{"formula": "gaseous AsHPh", "case": "name: hydrido(phenyl)arsenic", "xc": "ωB97M-V//ωB97X-D3(BJ)", "As(4p) character of the attached electron's orbital at the anion's equilibrium geometry [%]": 82, "C(2p) character of the attached electron's orbital at the anion's equilibrium geometry [%]": 17, "RMS radius of the excess-electron orbital in the relaxed anion [Å]": 2.2}
{"formula": "gaseous AsN", "case": "name: arsenic mononitride", "xc": "ωB97M-V//ωB97X-D3(BJ)", "As(4p) character of the attached electron's orbital at the anion's equilibrium geometry [%]": 56, "N(2p) character of the attached electron's orbital at the anion's equilibrium geometry [%]": 37, "added-electron orbital character not attributable to occupied free-atom shells (geometry-optimized anion) [%]": 7, "RMS radius of the excess-electron orbital in the relaxed anion [Å]": 2.0}
{"formula": "gaseous AsCl2(OtBu)", "case": "name: (tert-butoxy)dichloroarsine", "xc": "ωB97M-V//ωB97X-D3(BJ)", "As(4p) character of the attached electron's orbital at the anion's equilibrium geometry [%]": 72, "Cl(3p) character of the attached electron's orbital at the anion's equilibrium geometry [%]": 18, "O(2p) character of the attached electron's orbital at the anion's equilibrium geometry [%]": 4, "RMS radius of the excess-electron orbital in the relaxed anion [Å]": 1.9}
{"formula": "gaseous As(O)H", "case": "name: hydridooxoarsenic", "xc": "ωB97M-V//ωB97X-D3(BJ)", "As(4p) character of the attached electron's orbital at the anion's equilibrium geometry [%]": 69, "O(2p) character of the attached electron's orbital at the anion's equilibrium geometry [%]": 27, "RMS radius of the excess-electron orbital in the relaxed anion [Å]": 1.8}
{"formula": "gaseous As(SiMe3)Cl2", "case": "name: dichloro(trimethylsilyl)arsine", "xc": "ωB97M-V//ωB97X-D3(BJ)", "As(4p) character of the attached electron's orbital at the anion's equilibrium geometry [%]": 74, "Cl(3p) character of the attached electron's orbital at the anion's equilibrium geometry [%]": 20, "RMS radius of the excess-electron orbital in the relaxed anion [Å]": 1.9}